transition-state theory on r²SCAN+rVV10 predicts that the reaction Ru(EtCp)2 → C14H17Ru* + H* (by C-H scission, on the surface's metal atoms; Ru(EtCp)2 = bis(ethylcyclopentadienyl)ruthenium) at a full inhibitor layer of bis(dimethylamino)dimethylsilane (bound by SiMe2(NMe2)2 → SiC4H12N* + C2H6N*; 1.1 per nm²) on TiN(100) (clean surface) (1.78 nm² supercell, gas pressure 10 Pa) (remark: not checked against measurements; assumes that the H is carried off; from a constrained structure, not a true saddle; other bonds change too; with estimated vibrations) has a log10 of the net rate per site in s⁻¹ at 150 °C, ignoring competing reactions of -10.2, a log10 of the net rate per site in s⁻¹ at 250 °C, ignoring competing reactions of -8.5 and a log10 of the net rate per site in s⁻¹ at 350 °C, ignoring competing reactions of -7.2.
CCSD(T)//PBE0-D3(BJ) predicts that the gas-phase reaction BBr3 + HF → BFBr2 + HBr (remark: not checked against measurements; the barrier from the reactants' complex may be much higher) has an enthalpy of activation at 298 K (one step, relative to separated reactants) of 63.2 kJ mol⁻¹.
ωB97M-V//ωB97X-D3(BJ) gives the gas-phase dissociative ionization e⁻ + AlHEt2 → AlEt2 + H⁺ + 2 e⁻ (remark: not checked against measurements) a minimum energy thermochemically required for the reaction at 0 K of 17.12 eV.
ωB97M-V without VV10//ωB97X-D3(BJ) predicts that gaseous GaMe(OH)2 (name: dihydroxo(methyl)gallium) (remark: not checked against measurements) has an isotropic static electronic polarizability of 7.25 Å3.
LAK ΔSCF on r²SCAN geometries gives an O atom (bonded to 2 Al at 1.73 to 1.75 Å with an angle of 145°; 4.1 Å into the amorphous Al2O3 from the electrode's outer plane) in a stack of TiN(001)/a-Al2O3/TiN(001) (+5.2 O/nm²) (remark: atoms' shifts narrowly missed their lab check; one small model of the interface; the stack has a lower, rebuilt form; the shift's zero is unsure by a few tenths of an eV) an O 1s core-level shift with respect to the mean binding energy in a-Al2O3 3–5.5 Å from the metal of -1.11 eV.
RPBE predicts that a substitutional Co dopant (Co_Au) in fcc Au has a site-projected magnetic moment at the solute, μ_solute of 2.0 μB and a defect-induced magnetic moment change ΔM of 2.0 μB.
DFT-LDA predicts that Hf0.5Zr0.5O2 (polar orthorhombic, No. 29) doped with Gd and Ta on 3.12% and 3.12% of the cation sites respectively (0 GPa, Hf15Zr15GdTaO64 quasirandom supercell, single configuration) has a mean static relative permittivity at constant strain of 23.1, a clamped static relative permittivity along a (long axis) of 20.4, a static dielectric constant along b at fixed strain of 25.5 and a static k value along the polar c axis at fixed strain of 23.4.
DFT-LDA predicts that O-deficient, Y-doped monoclinic ZrO2 (P21/c), 6.25% of cation sites holding Y and 1.56% of O sites empty for charge neutrality (in-plane lattice fixed to the polar phase's (001) plane at 0% biaxial strain, most stable orientation of this phase, one Zr30Y2O63 special quasirandom structure) (remark: not checked against measurements) has an energy relative to the polar o-phase (Pca2_1) film of -22.4 meV per formula unit.
HSE06 ΔSCF on r²SCAN+rVV10 geometries gives a Si atom (in C4H12NO3Si; bonded to N and 2 C, and to O of the surface) of the adsorbed product of the step O-SiMe2(NMe2)* + O3 → O-SiMe(NMe2)(CH2-OOOH)* (earlier: SiMe2(NMe2)2 binds at O-H and loses NMe2 as HNMe2) on α-cristobalite SiO2(101) with 4.9 Q³ silanols/nm² (at a coverage of 0.61/nm²) (remark: its lab check passed, but had no case like this; the product may have lower forms) a Si 2p3/2 binding energy (referenced to the vacuum level of the adsorbate-free surface, calibrated to one measured line) of 107.24 eV and a ΔE_B(Si 2p3/2) relative to the substrate line of -1.45 eV.
rev-vdW-DF2//r²SCAN+rVV10 predicts that the reaction Ga* + 3 F* + HNMe2(g) → Ga vacancy + GaF2(NMe2)(g) + HF(g) at a top Ga atom (originally bonded to 5 F) on GaF3(01-12) at its fivefold site (simulation cell with a 2.01 nm² cross-section parallel to the surface) (remark: r2SCAN+rVV10 missed its lab check on which materials etch) has a ΔE_rxn per atom removed (overall reaction) of 3.92 eV.
r2SCAN meta-GGA predicts that an O vacancy near the interface of amorphous SiO2 on amorphous InGaZnO4 (4.2 Å into the amorphous InGaZnO4 from interface 1, at a site bonded to 1 Ga + 2 In) (remark: one site in one model; shallow levels aren't counted; a nearby site is lower; a lower state of another sort isn't counted; a lower structure may be missing) has a charge state stable throughout the band gap of amorphous InGaZnO4 of 2 e.
r²SCAN+rVV10//rev-vdW-DF2 gives the reaction RuOF4(g) + 4/3 BH3(g) → Ru(s) + 4/3 BF3(g) + H2(g) + H2O(g) (remark: this method missed its lab check, putting depositions too far uphill) an electronic energy of reaction of -10.60 eV, a thermodynamic driving force as ΔG of reaction at 200 °C, each gas at 1 bar of -11.00 eV, a thermodynamic driving force as ΔG of reaction at 300 °C, each gas at 1 bar of -11.10 eV and a thermodynamic driving force as ΔG of reaction at 400 °C, each gas at 1 bar of -11.20 eV.
r²SCAN+rVV10 predicts that the reaction Cl* + H* → HCl(g) (recombinative desorption) with one atom from each of two neighbouring top atoms that aren't dimerised (SiH-Cl and SiH-H) on otherwise H-passivated Ge(001)-2×1 surface with Si as the topmost atomic layer (cell cross-section 2.56 nm² parallel to the surface) (remark: this method missed its lab check on barriers; a lower path may exist) has an activation energy of 2.12 eV and a reverse barrier from the adsorbed products of 1.22 eV.
r2SCAN meta-GGA predicts that an O atom (bonded to 4 In; 3.24 Å from the defect) at an O vacancy holding one H (charge -1; as H on metal; the missing O was bonded to 4 In; nearest metals In at 2.2 Å, In at 2.2 Å, In at 2.2 Å, In at 2.3 Å and In at 3.6 Å) in amorphous multicomponent oxide with In, Ga and Zn cations in a mole ratio of 10:1:1 (remark: such values missed their lab check; a learned potential made the glass; it may ionize in a larger cell; metals trap two of the electrons, and in HSE06 such forms are almost never as stable as charge +1) has a C_Q(¹⁷O) of -0.63 MHz and an asymmetry η_Q of the quadrupole coupling tensor of 0.79.
r²SCAN+rVV10 predicts that a substrate-free HfO2 film 3 cation layers thick, cut parallel to the (101) plane of the non-polar Pbcn crystal (indices in the a, b, c = 4.9, 5.7, 5.2 Å setting, adsorbate-free) (remark: this method missed its lab check; the film left that phase as it relaxed, and what it became depends on the search) has a Δd_1,2/d_bulk (cation layers counted from the surface, average of both surfaces) of -6.6 %.
r²SCAN-D4//PBE0-D3(BJ) gives the gas-phase reaction Al(CH3)Cl2 → Al(CH3)Cl + Cl (remark: not checked against measurements) a 298 K enthalpy of reaction of 488.6 kJ mol⁻¹.
PBEsol on r²SCAN geometries predicts that the I2 stacking fault on (0001) in a random wurtzite Al0.917B0.083N alloy (no segregation) (remark: the same calculation in r2SCAN missed its lab check) has a fault energy γ of 187 mJ/m².
DFT (PBEsol) gives sphalerite-structure AlN:(Ca,Ta) with 16.7 at.% Ca and 8.33 at.% Ta relative to all cations (0 GPa, Al36Ca8Ta4N48 quasirandom supercell, single configuration) (remark: not checked against measurements) an energy relative to the wurtzite phase of 110.2 meV per formula unit.
r²SCAN+rVV10 predicts that Si(100)-(2×1):H (one H on each dimer atom) with 1.7 H per nm² replaced by F (simulation cell with a 1.18 nm² cross-section parallel to the surface) (remark: from a provisional projection) has an ICOHP_avg,before of retained Si–Si back bonds for surface Si that ends up bonded to 1 added F of -5.35 eV and a ⟨ICOHP⟩ of intact Si–Si backbonds, after modification, surface Si with 1 added F of -5.48 eV.
r²SCAN + T-matrix and Boltzmann transport gives a P dopant on a N site (P_N) in wurtzite AlN (charge state +1, 1 unpaired electron, free-carrier scattering neglected, defect concentration 1×10²⁰ cm⁻³, directionally averaged) (remark: this method missed its lab check on dopants that give free carriers; leaves out scattering by the defect's spin or reorientation) a LTC at 300 K with the defect modelled solely by its mass difference ΔM of 292 W/(m K).
DFT-LDA gives polar orthorhombic (Pca21) Hf0.75Zr0.25O2 with Ga on 6.25% of the cation sites and compensating vacancies on 1.56% of the O sites (stress-free, one quasi-random Hf23Zr7Ga2O63 cell, single domain, axis 1 the long one and 3 along the polarization as counted from fluorite) (remark: not checked against measurements) a piezoelectric strain coefficient d33 of -2.0 pm/V, a piezoelectric strain coefficient d31 of -1.4 pm/V, a piezoelectric strain coefficient d32 of -2.4 pm/V, a piezoelectric strain coefficient d15 of -2.5 pm/V, a piezoelectric strain coefficient d24 of 11.4 pm/V and a thin-film piezoelectric coefficient d33,f along c, substrate-clamped of -3.29 pm/V.
PBEsol on r²SCAN geometries gives Au on Ti's site in amorphous Ti42Si8N50 (mean over sites) (remark: not checked against measurements; a learned potential made the glass; some hops differ from the host atom's; some hops don't start from their lowest state; other atoms move most in some hops; sites were chosen for an easy hop of the host's atom) a difference in vacancy-mediated diffusion activation energy from Ti self-diffusion, taken as barrier difference less vacancy binding energy of -0.78 eV.
r²SCAN on r²SCAN+rVV10 geometries gives a slab model of the orthorhombic Pca21 Hf0.5Zr0.5O2 (011) surface (free-standing, 8 cation layers) (polar axis c, Hf and Zr in alternate planes, at +1.5% biaxial strain, with 1 × (OH⁻ added on the positive face and H⁺ added on the negative face) per 39 Å² cell) (remark: not checked against measurements; rough, as the bare film leaves this phase) a ΔE_rxn per pair of charges added to the faces (clean-slab reference, H2O consumed, exothermic if negative) of -0.998 eV.
HSE06 hybrid DFT predicts that a Pt dopant on a Si site (Pt_Si) in beta-Si3N4 (space group P6_3/m) (charge -1, spin 1/2, about C1 symmetry, nucleus: N with 2 Si at 1.66 Å and 1 Pt at 2.12 Å, 2.12 Å from the atom with the most spin) has an isotropic part of the nitrogen-14 hyperfine tensor of 47.9 MHz, an axial part b of the ¹⁴N hyperfine interaction (A∥ = a_iso + 2b) of 10.4 MHz, a ¹⁴N nuclear quadrupole coupling constant of -2.34 MHz, an asymmetry of the EFG tensor of 0.75, a spin density integrated over the atom's Voronoi cell of 0.206 electrons and a s-orbital spin population in the atom's PAW sphere of 0.018 electrons.
DD-PBE0 + transition-state theory with r²SCAN prefactors gives H interstitial in amorphous Ga-Zn-O (Ga:Zn = 1:5) (150-atom model no. 4) (remark: a learned potential made the glass; the activation energy is too high, to judge by measurements; the highest saddle's energy is only estimated) a defect diffusivity at 100 °C in charge state +1, as log10(D in cm²/s) of -15.5, a defect diffusivity at 200 °C in charge state +1, as log10(D in cm²/s) of -12.5, a defect diffusivity at 300 °C in charge state +1, as log10(D in cm²/s) of -10.6 and a defect diffusivity at 400 °C in charge state +1, as log10(D in cm²/s) of -9.3.
TASK gives interstitial H near the interface of nitrided SiO2 on 4H-SiC(11-20) (3.8 Å inside a-SiO2 from interface 2, coordinated by 1 N (q = +1) or 1 Si (q = -1)) (remark: one site in one model; its depth differs with its charge; the same calculation in HSE06 missed its lab check) a +1/-1 trap level above the valence band edge of 4H-SiC of 2.15 eV.
scalar-relativistic r²SCAN gives the Xe–Pb pair (neutral atoms, isolated) (zero of energy at infinitely separated atoms, lowest electronic state obtained) (remark: not checked against measurements; lacks spin-orbit coupling, which matters here) an interatomic potential energy U(r) at r = 1.2 Å of 170.1 eV, an interatomic potential energy U(r) at r = 1.3 Å of 115.6 eV, an interatomic potential energy U(r) at r = 1.4 Å of 79.91 eV, an interatomic potential energy U(r) at r = 1.5 Å of 55.99 eV, an interatomic potential energy U(r) at r = 1.6 Å of 39.56 eV and an interatomic potential energy U(r) at r = 1.8 Å of 19.95 eV.
r2SCAN meta-GGA predicts that InGaZnO4 (R3m) containing 3.1×10²¹ cm⁻³ of Sr_Zn defects (25% of Zn sites) (Ga and Zn on separate crystal planes, periodically arranged neutral dopants, cell fixed to the undoped r2SCAN one, spin-orbit interaction omitted) (remark: not checked against measurements) has a CB group velocity divided by that of the pristine host, corrected for supercell folding and taken at the level one electron per impurity atom would reach of 1, a Bloch character of the unfolded conduction band at the filling level for one electron per dopant atom of 89 %, a Sr character of the conduction band at the Fermi level corresponding to one electron per dopant of 1.0 % and a CB weight on replaced host atom (undoped, at E_F for n = N_dopant) of 1.9 %.
LAK predicts that an O vacancy in a stack of monoclinic HfO2(010) sandwiched between W(110) electrodes, with an excess of 5.6 O per nm² (monoclinic HfO2 region, 3.9 Å away from the last atomic plane of the electrode at interface 1, bonded to 3×Hf, 9.4×10¹³ cm⁻²) (remark: one site in one model; includes a wider rearrangement of the stack; not checked against measurements) has an E_f(E_F,electrode) relative to molecular O2 of 5.88 eV, a ΔE_scav for O from this site to an interstitial position in the bulk-like part of the electrode (< 0 favourable) of 6.54 eV and a ΔE(O: this site → nearer interface), negative if favorable of 1.97 eV.
RPBE//r²SCAN+rVV10 predicts that the ligand transfer F* + Zn(CH3)2 → CH3* + ZnF(CH3), which hands CH3 to a top Al atom (originally bonded to 3 O and 3 F) on fluorinated α-Al2O3(0001), with 15.3 F per nm² (1.37 nm² cell) (remark: r2SCAN+rVV10 missed its lab check on barriers; a surface atom is also pulled from its site) has an E_a from the adsorbed state of 1.85 eV, an energy of the TS referenced to the separated reactants of 2.02 eV and a reverse barrier from the adsorbed products of 0.50 eV.
RPBE//rev-vdW-DF2 gives the surface reaction MoF(ads) → Mo(ads) + F(ads) on hexagonal MoSi2(10-11) with Si termination (remark: this method puts whole depositions too far uphill) a reaction energy with each species adsorbed separately of 0.76 eV.
r²SCAN+rVV10 predicts that the reaction [C5H14NSi]* + Ta(NtBu)(NMe2)3 → NMe2* + [C5H14NSi]Ta(NtBu)(NMe2)2* (Ta(NtBu)(NMe2)3 = (tert-butylimido)tris(dimethylamido)tantalum) at a full inhibitor layer of (dimethylamino)trimethylsilane (bound by SiMe3(NMe2) → SiC5H14N* + ½ H2; 2.0 per nm²) on bare W(110) (1.48 nm² cell) (remark: not checked against measurements; from a constrained structure, not a true saddle) has a transition-state energy referenced to the reactants at infinite separation of 1.96 eV and an activation barrier relative to the adsorbed state of 2.69 eV.